First-principles data

At the scalar-relativistic MP2 level, a two-atom system of uncharged B and Se in free space (most stable electronic state found, E = 0 for the dissociated atoms) (remark: not checked against measurements) shows an interaction energy at a separation of 0.35 Å of 1017.5 eV, an interaction energy at a separation of 0.4 Å of 726.7 eV, an interaction energy at a separation of 0.45 Å of 521.6 eV, an interaction energy at a separation of 0.5 Å of 380.5 eV, an interaction energy at a separation of 0.6 Å of 214.4 eV and an interaction energy at a separation of 0.7 Å of 129.4 eV.

At the r2SCAN level, an O atom (bonded to 4 In; 3.04 Å from the defect) at an O vacancy holding two H (charge +2; as one H on metal and a hydroxyl; the missing O was bonded to 3 In; nearest metals In at 1.8 Å, In at 2.2 Å, In at 2.3 Å, In at 3.7 Å and In at 3.7 Å) in amorphous indium-gallium oxide (3:1 In:Ga) (remark: not checked against measurements; a learned potential made the glass; without the cell's charged background, about 0.2 eV higher per unit of positive charge; with the core hole its sign may differ) shows an initial-state O 1s binding energy relative to the average for oxygen in the defect-free film of 0.44 eV and a defect-induced initial-state shift in the O 1s binding energy of the same atom of 0.30 eV.

According to CCSD(T)//ωB97X-D3(BJ), the gas-phase dissociative electron attachment e⁻ + GeEtCl2 → GeCl2⁻ + C2H5 (remark: not checked against measurements) has a reaction threshold energy from thermochemistry at 0 K of -0.25 eV.

At the r2SCAN+rVV10 level, one Fe adatom on free-standing monolayer 1H-MoS<sub>2</sub> with a 21.8° pentagon-heptagon tilt boundary containing S-S bonds (where the adatom comes to rest) shows an electrons lost by Fe according to Bader charge analysis of 0.74 e, a Hirshfeld spin population of Fe, N↑ − N↓ of 2.66 Bohr magnetons, a net spin moment of 4 Bohr magnetons, a shortest Fe-S distance of 2.20 Å and a shortest Fe-Mo distance of 2.62 Å.